DFT results

Task: estimate the GGA-PBEsol result for a vacancy on O's site in rutile SnO2 (space group P42/mnm) (neutral) (remark: a lower structure may have been missed; this charge state may not be the stable one).
Answer: vacancy–Sn distance (2 nearest Sn atoms) 2.04 angstrom, distance from the vacancy to the 3rd nearest Sn atom 2.07 angstrom and minimum vacancy-to-oxygen distance d$_{min}$ 2.62 angstrom